Computed values

an O vacancy near the interface of amorphous HfO2 on amorphous In3GaZn2O8, 6.4 Å into the amorphous In3GaZn2O8 from interface 1, at a site bonded to 1 Ga + 2 In + 1 Zn by HISS (remark: one site in one model; one charge is only metastable; not converged with the cell's size; a lower structure may be missing; the same calculation in HSE06 missed its lab check) => thermodynamic transition level ε(+2/+1) relative to the valence band maximum of amorphous In3GaZn2O8 4.61 eV